DFT results

Br1 Cl5 Rb2 Ru1 (100) surface (space group I4mm, no. 107), 10.6 Å thick by DFT-r2SCAN => EA 5.9 eV
LaIrRhSnP (space group P4/nmm) by DFT-PBEsol => softest optical mode frequency at q = 0 (negative if unstable) 66.99 cm⁻¹
Co1 Ni2 Pt1 (space group I4/mmm, no. 139), $\mathrm{Fe_{Co}}$, 1 out of 8 by DFT-r2SCAN => length of lattice vector a 3.628 Å, c-axis lattice parameter 7.294 Å, average distance from the impurity site to the 12 nearest atoms 2.577 Å, ΔV$_{atom}$/V$_{atom}$ 0.413 %
Ca6 S5 (space group C2/m, no. 12), $\mathrm{N_{S}}$ (site 3 of 3), 1 out of 15 by MACE-MPA-0 (machine-learned potential) => substitutional energy 2.4 eV